* wurtzite beryllium oxide: r2SCAN NLO coefficient d_powder 0.19 pm/V, max. d_SHG (all polarizations parallel) 0.24 pm/V, Miller coefficient 0.025 pm/V
* Na3SbO3 (space group I-43m): r2SCAN NLO coefficient d_powder 0.25 pm/V, max. d_SHG (all polarizations parallel) 0.34 pm/V
* MgAl2O4 (space group P3m1): r2SCAN NLO coefficient d_powder 0.11 pm/V, max. d_SHG (all polarizations parallel) 0.15 pm/V, Miller coefficient 0.015 pm/V
* InGa2N3 (space group Cmc21): r2SCAN NLO coefficient d_powder 1.65 pm/V
* CuAl2AsSe2 (space group I-4m2, #119): r2SCAN NLO coefficient d_powder 1.90 pm/V, max. d_SHG (all polarizations parallel) 2.59 pm/V, Miller coefficient 0.007 pm/V
* Pr3Si6N11 (space group P4bm, #100): r2SCAN NLO coefficient d_powder 3.83 pm/V, max. d_SHG (all polarizations parallel) 4.14 pm/V, Miller coefficient 0.054 pm/V
* GaAl7N8 (space group Cm): r2SCAN NLO coefficient d_powder 1.21 pm/V, max. d_SHG (all polarizations parallel) 2.49 pm/V, Miller coefficient 0.032 pm/V
* 2H-silicon carbide (space group P63mc, #186): r2SCAN NLO coefficient d_powder 5.03 pm/V, max. d_SHG (all polarizations parallel) 5.58 pm/V, Miller coefficient 0.028 pm/V